DFT results

SrCuNiF6 [C2] was studied in r²SCAN+U, where its compression modulus equals 72 GPa.
Within r2SCAN, Nb6WMo5 [Immm] is found to have a compression modulus of 229 GPa.
La2PtSi [Amm2] was studied in r2SCAN, where its compression modulus equals 71 GPa.
Mn3SnO8 [P6_3mc] was studied in r²SCAN+U, where its compression modulus equals 144 GPa.
Within r2SCAN, HfNi9Sn2 [P4/mmm] is found to have a compression modulus of 191 GPa.
TbMnSi [P4/nmm] was studied in r2SCAN, where its compression modulus equals 86 GPa.
Sc3AgAu2 [P4/mmm] was studied in r2SCAN, where its compression modulus equals 106 GPa.
HfTiSn [P-62m] was studied in r2SCAN, where its compression modulus equals 123 GPa.
Within r²SCAN+U, CoWO3F2 [Cmcm] is found to have a compression modulus of 107 GPa.
AgBiSe2 [P-3m1] was studied in r²SCAN+rVV10, where its compression modulus equals 65 GPa.
Within r2SCAN, Y2Ni2Cu [C2/c] is found to have a compression modulus of 94 GPa.
Within r2SCAN, Y2Cu2O5 [Pna2_1] is found to have a compression modulus of 130 GPa.
Ir4PdAl5 [P4/mmm] was studied in r2SCAN, where its compression modulus equals 229 GPa.
La2ZnTi3O10 [I-4m2] was studied in r2SCAN, where its compression modulus equals 152 GPa.
C12H8FeN10 [C2/m] was studied in r²SCAN+rVV10, where its compression modulus equals 21 GPa.
MgZr2N [R3m] was studied in r2SCAN, where its compression modulus equals 104 GPa.